crystal	symmetry	method	remark	ΔH_f [eV atom⁻¹]
Ni5Pt2	R-3m	PET-OMat-S (machine-learned potential)	-	0.01
Sn2CuAu	P3m1	r²SCAN+D3(BJ)	doubtful: it includes the strain energy of another functional's geometry	-0.08
TaZrLi	P6_3/mmc	optB88-vdW	doubtful: it includes the strain energy of another functional's geometry	0.33
GaFe	Pm-3m	PET-OMat-S (machine-learned potential)	-	-0.04
AlGaSc3N5	Cm	PET-MAD-S 1.6 (machine-learned potential)	-	-1.62
Ga3InHg2Se8	C2	GGA-PBE	doubtful: it includes the strain energy of another functional's geometry	-0.55
Si2GeC	P6_3mc	AM05	doubtful: it includes the strain energy of another functional's geometry	0.35
GaIn4As2Sb3	R3m	revPBE+D3(BJ)	doubtful: it includes the strain energy of another functional's geometry	-0.02
Ni2RuSi6	Immm	PET-OMat-S (machine-learned potential)	-	-0.37
Pb6SSe5	P2/m	SevenNet-0 (machine-learned potential)	-	-0.57
GaBN2	R3m	PET-OMat-S (machine-learned potential)	-	-0.48
CaSrGe	Pnma	SevenNet-l3i5 (machine-learned potential)	-	-0.62